Calculations on the neutral Mg vacancy (site 2 of 5) in Mg15Si (P-6m2, hexagonal) (48-atom supercell) with TM yield a density of states within about 0.4 eV of the Fermi level of 0.404 states/eV per atom.
With HSE06, we obtain for a neutral native Au interstitial in La4Pt3Au (Pmm2, orthorhombic) (32-atom supercell) a density of states within about 0.4 eV of the Fermi level of 0.605 states/eV per atom.
With r²SCAN, we obtain for a neutral Zr antisite on the Bi site in Zr6GaBi2 (P-62m, hexagonal) (27-atom supercell) a density of states within about 0.4 eV of the Fermi level of 0.657 states/eV per atom.
Calculations on the neutral Si vacancy (next to 4 Co, 1 Pd and 4 Pt) in Co2PtPdSi2 (P4mm, tetragonal) (24-atom supercell) with optPBE-vdW yield a density of states within about 0.4 eV of the Fermi level of 0.887 states/eV per atom, a spin polarisation near the Fermi level of -26.95 %, a net spin moment of the cell of 4.968 μB and a largest spin moment on one atom of 1.235 μB.
Calculations on VWN2 (P3m1, trigonal) with HSE06 yield a density of states within about 0.4 eV of the Fermi level of 0.340 states/eV per atom.
Calculations on Ag6Cu3Al2In (C2/m) with PBEsol yield a density of states within about 0.4 eV of the Fermi level of 0.305 states/eV per atom, a highest zone-centre vibration of the computed cell of 257.9 cm⁻¹ and an energy of mixing from Ag2CuAl and Ag2CuIn in the P4/mmm structure of 6.862 meV/atom.
Calculations on the neutral Sc vacancy in MgSc2Br6 (C2/m, monoclinic) (27-atom supercell) with HSE06+D3(BJ) yield a density of states within about 0.4 eV of the Fermi level of 0.287 states/eV per atom.
Calculations on Ta8Mo (I4/mmm, tetragonal) with r²SCAN yield a density of states within about 0.4 eV of the Fermi level of 1.205 states/eV per atom.